{"compound": "Ag₃BaZn", "space_group": "I4mm", "method": "r²SCAN+SOC", "volume [Å³ per atom]": 23.9}
{"compound": "Al₃AsPSb", "space_group": "P3m1", "method": "M11-L", "hole mass (harmonic mean over directions) [m_e]": 0.353}